DFT results

CuCa2Cl5 [P-1] | r2SCAN+rVV10 | magnetic moment per atom 0.00 Bohr magnetons per atom
Sc2Si2S7 [C2] | r²SCAN | magnetic moment per atom 0.00 Bohr magnetons per atom
Bi5La3O8I8 [P4mm] | r2SCAN+rVV10 | magnetic moment per atom 0.00 Bohr magnetons per atom
VAg3S4 [Pmc21] | r2SCAN+rVV10 | magnetic moment per atom 0.00 Bohr magnetons per atom
V2AlSe4 [Fd-3m] | r2SCAN+rVV10 | magnetic moment per atom 0.00 Bohr magnetons per atom
BaSiS3 [Pnma] | r²SCAN | magnetic moment per atom 0.00 Bohr magnetons per atom
CuPt2Li6 [R-3m] | r²SCAN | magnetic moment per atom 0.00 Bohr magnetons per atom
TaHfBaCsO6 [Cmcm] | r²SCAN | magnetic moment per atom 0.00 Bohr magnetons per atom
Y5Ge4 [Cmce] | r²SCAN | magnetic moment per atom 0.00 Bohr magnetons per atom
Ca20Si8O33(CO3)3 [P1] | BEEF-vdW | magnetic moment per atom 0.00 Bohr magnetons per atom
MgLi3Cs4SbTe3 [C2/m] | HSE06+D3 | magnetic moment per atom 0.00 Bohr magnetons per atom
PtHf3B4 [P-6m2] | r²SCAN | magnetic moment per atom 0.00 Bohr magnetons per atom
LiCuO2 [R-3m] | r2SCAN+U+rVV10 | magnetic moment per atom 0.00 Bohr magnetons per atom
Mg6K5CsF18 [Cmcm] | r2SCAN+rVV10 | magnetic moment per atom 0.00 Bohr magnetons per atom
Al2AuAgCu2Ni [P4/nmm] | r²SCAN | magnetic moment per atom 0.00 Bohr magnetons per atom
LiVO3 [Pnma] | r²SCAN | magnetic moment per atom 0.00 Bohr magnetons per atom